Compound  System  Theory  Remark  Result
a bilayer of HfSSe (Se-Hf-S from the bottom) on GaSe in AbbA CaB stacking  sites lettered from the bottom, anions in capitals, strained to a common lattice  r²SCAN+rVV10  not checked against measurements  E − E(AbbA BcA) 10.70 meV per unit cell; spacing of the atomic planes bounding the van der Waals gap 3.286 Å; potential step ΔV (upper minus lower vacuum) 88.9 mV; rigid-layer shear mode frequency 11.3 cm-1; ω_LBM (rigid layers) 25.6 cm-1; electron transfer between the layers (positive when the upper layer gains electrons) -0.53 ×10¹² cm⁻²
a parallel bilayer of CdI2-type ZnCl2 on GaS with its upper layer shifted 7/12 of the cell's long diagonal from AbbA AbC stacking  sites lettered from the bottom, anions in capitals, strained to a common lattice, AbbA BcA is at 1/3  r²SCAN+rVV10  not checked against measurements  E − E(AbbA BcA) 7.00 meV per unit cell; spacing of the atomic planes bounding the van der Waals gap 3.208 Å; potential step ΔV (upper minus lower vacuum) 72.7 mV
monolayer MgBr₂ on monolayer GaSe (parallel, AbbA CaB stacking)  atomic planes listed from the bottom, A/B/C for anions, layers strained to share one in-plane unit cell  r²SCAN+rVV10  not checked against measurements  E − E(AbbA BcA) 1.32 meV per unit cell; spacing of the atomic planes bounding the van der Waals gap 3.331 Å; potential step ΔV (upper minus lower vacuum) 108.8 mV; rigid-layer shear mode frequency 13.3 cm-1; ω_LBM (rigid layers) 27.1 cm-1; electron transfer between the layers (positive when the upper layer gains electrons) -2.72 ×10¹² cm⁻²